Computed values

gaseous CuF(OH)⁺, cation of: fluoro(hydroxo)copper by ωB97M-V//ωB97X-D3(BJ) (remark: a ground state's spin is unsure) -> multiplicity of the most stable spin state 3
amorphous HfO2 film surface with an areal OH density of 6.7/nm², reaction O-H* + Hf(NMe2)4 → O-Hf(NMe2)3* + HNMe2 (Hf(NMe2)4 = tetrakis(dimethylamido)hafnium) at a full inhibitor layer of (dimethylamino)trimethylsilane (bound by SiMe3(NMe2) + H* → SiC3H9* + C2H7N; 2.5 per nm²), less one molecule per cell,, surface cell area 1.19 nm² by r2SCAN+rVV10 (remark: not checked against measurements; one patch of a glass that a learned potential made) -> reaction energy from the separated reactants to the adsorbed products -1.57 eV, reaction energy to the fully separated products, referenced to the separated reactants -1.46 eV
the reactant complex of the gas-phase abstraction Al(CH3CH(CH3)O)(CH3)2 + OH → Al(CH3CH(CH2)O)(CH3)2 + H2O, doublet by ωB97X-D3(BJ) -> entropy relative to the separated reactants at 298 K and 1 bar -142.6 J/(mol K), additional inter-reactant Al–O bond distance 1.72 Å, Mayer bond order for the additional inter-reactant Al-O bond 1.17, overall charge on the first reactant's atoms by Hirshfeld (stockholder) partitioning 0.26 e, α minus β electron population on the first reactant's atoms 0.97
HMe-amd adsorbed on Ir(111), HMe-amd: N,N'-dimethylacetamidine by rev-vdW-DF2 (remark: this method missed its lab check on binding energies) -> ΔG_ads (harmonic approximation, 200 °C, 10 Pa) -0.61 eV, ΔG_ads (harmonic approximation, 300 °C, 10 Pa) -0.28 eV, ΔG_ads (harmonic approximation, 400 °C, 10 Pa) 0.05 eV
4H-carborundum, Ir substitutional on Si, Wyckoff position 2b, coordinated by 4 C at an average distance of 1.89 Å, chemical potentials referenced to the elemental phases (Δμi = 0) by rev-vdW-DF2 with HSE06 band edges (remark: not checked against measurements) -> defect formation energy at mid-gap 4.51 eV, defect charge state q (EF at midgap) 1 e
elemental silicon (Si), C interstitial paired with the O interstitial, charge +1, Cs symmetry, atom: the defect's O, with 3 Si as neighbours by r²SCAN -> on-site force constant along the stiffest axis (all other atoms fixed) 28.1 eV/Å², middle eigenvalue of the on-site force-constant matrix with all other atoms held fixed 12.0 eV/Å², smallest eigenvalue of the on-site force-constant matrix with all other atoms held fixed 4.38 eV/Å²
one Cd atom on free-standing pristine monolayer 1T-HfSe2 by HSE06+rVV10 on r2SCAN+rVV10 geometries (remark: the same calculation in r2SCAN+rVV10 missed its lab check; may not be converged) -> ETS (through-sheet penetration, free atom = 0) 3.66 eV
gaseous Si(SiH3)F, name: fluoro(silyl)silicon by PBE0-D3(BJ)//ωB97X-D3(BJ) -> first vertical ionization energy 8.50 eV, first adiabatic ionization energy 8.12 eV
methylated a-SiO2 slab modeling SiOCH, bearing 2.8 Si-CH3 groups and 1.4 OH groups per nm², (ethylcyclopentadienyl)(pyrrolyl)ruthenium adsorbed on a full inhibitor layer of acetic acid (bound by AcOH + OH* → C2H3O2* + H2O; 0.7 per nm²), surface cell area 1.45 nm² by transition-state theory on HSE06-D3(BJ)//r2SCAN+rVV10 (remark: not checked against measurements; one patch of a glass that a learned potential made; the slab may have a lower form; with estimated vibrations) -> Arrhenius desorption activation energy of the intact molecule at 250 °C 0.64 eV, log10 of the rate coefficient for molecular desorption in s⁻¹ at 150 °C 10.3, log10 of the rate coefficient for molecular desorption in s⁻¹ at 250 °C 11.7, log10 of the rate coefficient for molecular desorption in s⁻¹ at 350 °C 12.7
(001) SnF4, reaction Sn* + F* + Hhfac(g) → Sn(hfac)* + HF(g) at a top Sn atom (originally bonded to 6 F), 1.65 nm² supercell by ωB97M-V//r2SCAN+rVV10 (remark: not checked against measurements) -> ΔE of ligand uptake -0.04 eV
dissociative attachment process e + ZrF(NH2) → F⁻ + Zr(NH2) in the gas phase by ωB97M-V//ωB97X-D3(BJ) (remark: not checked against measurements; a ground state's spin is unsure) -> thermochemical reaction threshold ΔE(0 K) 3.25 eV
gaseous SnCl2(OH2), name: aquadichlorotin by binary-encounter-Bethe (BEB) theory on Hartree-Fock orbitals with an ωB97M-V threshold (remark: not checked against measurements) -> k_ion (Maxwellian electrons, kBT = 2 eV) 3.4e-16 m³/s, k_ion (Maxwellian electrons, kBT = 3 eV) 2.8e-15 m³/s, k_ion (Maxwellian electrons, kBT = 5 eV) 1.8e-14 m³/s, k_ion (Maxwellian electrons, kBT = 10 eV) 9.1e-14 m³/s
α-aluminum(III) oxide (R-3c), C substitutional on Al paired with the H interstitial, charge -1, spin 1/2, about C1 symmetry, nucleus: Al with 6 O at 1.77 to 2.04 Å, 2.79 Å from the atom with the most spin by DD-PBE0 on HSE06 geometries (remark: this charge is never the stable one; the isotropic part lacks core polarization) -> isotropic hyperfine parameter a for ²⁷Al 25.3 MHz, ²⁷Al anisotropic hyperfine constant b (A∥ = a + 2b) 2.04 MHz
non-crystalline InGaZnO4 formed by cooling at 3 kelvin per picosecond, In atom (with a share of the trapped electrons; neighbours O at 2.05, 2.20 and 2.29 Å; H at 1.79 Å; nearest metal In at 2.85 Å; 1.79 Å from the defect) at an O vacancy holding one H (charge -1; as H on metal; the missing O was bonded to 3 In; nearest metals In at 1.9 Å, In at 1.9 Å, In at 2.0 Å, Zn at 2.9 Å and Ga at 3.5 Å) by r²SCAN (remark: such values missed their lab check, which had only other elements; a learned potential made the glass; metals trap two of the electrons, and in HSE06 such forms are almost never as stable as charge +1; includes a lasting rearrangement of the glass) -> C_Q (e²qQ/h) of ¹¹⁵In 208 MHz, EFG tensor asymmetry 0.71
gas-phase dissociative ionization e⁻ + OiPr → iPr + O⁺ + 2 e⁻, parent molecule: isopropoxyl radical by PBE0-D3(BJ)//ωB97X-D3(BJ) (remark: not checked against measurements) -> thermochemical reaction threshold ΔE(0 K) 17.72 eV
Mg and Ti co-doped wurtzite AlN (8.33% and 8.33% of cation sites, respectively), (0001) layer biaxially strained by +2%, one quasi-random Al40Mg4Ti4N48 structure, one polar domain by LDA (remark: not checked against measurements) -> piezoelectric stress constant e33 2.62 C/m², piezoelectric stress constant e31 -0.58 C/m², piezoelectric stress constant e15 -0.18 C/m², effective thin-film piezoelectric coefficient e31,f -1.93 C/m²
reaction 2 Ru(CO)5(g) + 3 SiH4(g) → Ru2Si3(s) + 10 CO(g) + 6 H2(g) by ωB97M-V with measured sublimation enthalpies and rev-vdW-DF2's formation energy of the solid (remark: this method missed its lab check) -> ΔH_rxn(298 K) -0.64 eV
the reaction Al(N(CH3)2)F* → Al(N(CH3)2)* + F* on Al-terminated Al3Ta(110) by RPBE//rev-vdW-DF2 -> activation barrier relative to the adsorbed reactant 0.89 eV
Ga0.75Sc0.25N (wurtzite), Y content 8.33% of cation sites, fully relaxed, single Ga32Sc12Y4N48 SQS by HSE (remark: the same calculation in r2SCAN+rVV10 missed its lab check) -> high-frequency relative permittivity ε∞ perpendicular to c 5.43, ε∞ parallel to c 5.54
C (Fd-3m), interstitial C next to interstitial C, in its lowest form at each charge by DD-r2SCAN -> (1+/0) CTL above the VBM 0.35 eV, pressure derivative of the (+1/0) level position above the valence-band maximum 2 meV/GPa, pressure coefficient of the (+1/0) transition level relative to the conduction band, as depth below the CBM 4 meV/GPa
(110) MgF2, reaction MgI* + F* → Mg vacancy + MgFI(g) at a top Mg atom (originally bonded to 5 F), 1.58 nm² supercell by RPBE//r2SCAN+rVV10 (remark: not checked against measurements) -> E_des(etch product) 3.29 eV
a-ZrO2/a-Al2O3 stack, Al atom (bonded to 4 O at 1.73 to 1.75 Å; 5.6 Å into the amorphous Al2O3 from the interface) in a stack by HSE (remark: one small model of the interface) -> q_IAO(Al) in the ground state 1.37 e
GaN (P63mc), perfect basal screw dislocation, Burgers vector 1/3⟨11-20⟩, line along ⟨11-20⟩, core structure: glide set, reconstructed with a double period, dipole array with cores 16 Å apart by r²SCAN (remark: the same calculation in HSE06 missed its lab check) -> HOMO position above bulk Ev, bulk bandgap 2.37 eV 0.66 eV, lowest unoccupied level relative to the bulk VBM (bulk band gap 2.37 eV) 2.34 eV
[BF3(OH)]⁻ dissolved in water, tetrahedral, spin multiplicity 1 by ωB97M-V/SMD//B3LYP-D4 with no outer waters -> intrinsic atomic orbital partial charge on boron 1.08 e, IAO atomic charge averaged over the F ligands -0.55 e, IAO charge on the hydroxide ligand -0.44 e, most positive IAO partial charge among the hydrogen atoms 0.399 e